Simulation summary

| formula | case | functional | remark | result |
|---|---|---|---|---|
| the reaction N2O* → N2* + O* on Mo(110) precovered with 4.5 N(CH3)2 per nm² | 1.12 nm² cell | harmonic transition-state theory on RPBE//rev-vdW-DF2 | an adsorbed state may be short-lived; it may split as it lands; the barrier may be far too high, as the path may not begin at the reactant's lowest pose; the barrier may be far too high, as the top wasn't joined to the reactant; no saddle, as the path falls straight to the products | log10 of the forward rate constant in s⁻¹ (200 °C) 8.0; log10 of the forward rate constant in s⁻¹ (300 °C) 8.8; log10 of the forward rate constant in s⁻¹ (400 °C) 9.4 |
| Rh(C₂H₄)₂(a) → Rh(C₂H₄)(a) + C₂H₄(a) on the rhodium (100) surface | - | harmonic transition-state theory on RPBE//rev-vdW-DF2 | - | log10 of the forward rate constant in s⁻¹ (200 °C) 11.4; log10 of the forward rate constant in s⁻¹ (300 °C) 11.8; log10 of the forward rate constant in s⁻¹ (400 °C) 12.0; log10 of the backward rate constant in s⁻¹ (300 °C, per site at unit coverages) 9.9 |